Al on Si's site with added H near the interface of SiO2 on Si(001), 3.6 Å into the Si from interface 1; r²SCAN (remark: one site in one model; shallow levels aren't counted); most stable charge state over the full Si bandgap: 0.00 e
interstitial O near the interface of HfO2/SiO2 on Si(110), 0.7 Å into the amorphous SiO2 from interface 1, the upper (110) face of Si against SiO2, bonded to 2 Si at charge 0, bonded to 2 Si at charge -2; TASK (remark: one site in one model; shallow levels aren't counted; the defect moves or rebonds away from this site); most stable charge state over the full Si bandgap: 0.00 e
Si on Al's site near the interface of Al2O3 on Si(001), 3.6 Å into the amorphous Al2O3 from interface 2, the lower (001) face of Si against Al2O3, at a site bonded to 4 O; TASK (remark: one site in one model; shallow levels aren't counted; includes a wider rearrangement of the stack); most stable charge state over the full Si bandgap: 1 e
near-interface O interstitial in HfO2/Si(001), 0.5 Å into the amorphous HfO2 from interface 1, the upper (001) face of Si against HfO2, bonded to 1 Hf + 2 Si at charge 0, bonded to 1 Hf + 1 Si at charge -2; HSE (remark: one site in one model; shallow levels aren't counted; the defect moves or rebonds away from this site); most stable charge state over the full Si bandgap: 0.00 e